DFT results

| Crystal | Symmetry | Functional | Result | measured |
|---|---|---|---|---|
| BiLaO2Se | Cmcm | HSE06 | calculated band gap 2.72 eV | - |
| collapsed tetragonal calcium iron arsenide | - | PBEsol | volume 15.8 Å³ per atom | - |
| YSi (yttrium monosilicide) | Pnma | r2SCAN | formation energy -0.78 eV per atom | YSi (Cmcm): formation enthalpy -135 kJ/mol (298 K) |
| AgNb3S6 | P-62m | vdW-DF3-opt2 | formation energy -1.01 eV per atom | - |